crystal  symmetry  case  method  remark  result
pentatitanium trisilicide (Ti5Si3)  P63/mcm, #193  Ti_Si-V_Si pair  r²SCAN + transition-state theory with r²SCAN vibrations  this method missed its lab check on diffusion in compounds; a lower path may exist; uses lower magnetic states in which it wasn't relaxed  lg D of the defect itself, ⊥ c, 300 °C, D in cm² s⁻¹ -30.9
AlRe2  I4/mmm, #139  Al_i center  r²SCAN + transition-state theory with r²SCAN vibrations  this method missed its lab check on diffusion in compounds; a lower path may exist  lg D of the defect itself, ⊥ c, 300 °C, D in cm² s⁻¹ -4.7
Al monovacancy on the Al termination of CsCl-type OsAl(111)  -  ideal bulk truncation, energetically most favorable termination  r²SCAN + transition-state theory with r²SCAN vibrations  this method missed its lab check on pure metals' adatoms; its lowest form is Os vacancy plus Os on Al's site; this ideal face wouldn't be stable in equilibrium; uses lower magnetic states in which it wasn't relaxed  log10 of the defect diffusion coefficient in cm²/s at 300 °C -19.7
ScAl  Pm-3m  Sc on Al's site paired with one Al vacancy  RPBE + transition-state theory with r²SCAN vibrations  the same calculation in r2SCAN missed its lab check on diffusion in compounds  log10 of the defect diffusion coefficient in cm²/s at 300 °C -14.7